| formula | symmetry | system | expt. | method | calculated band gap [eV] |
|---|---|---|---|---|---|
| C40 CrSi2 | P6222 | - | band gap = 0.35 eV (C40, thermal gap, resistivity and Hall effect) | GW (G0W0 from r2SCAN) | 0.53 |
| InAl3P4 | P-43m | start: r²SCAN | - | GW (G0W0 from r2SCAN) | 2.68 |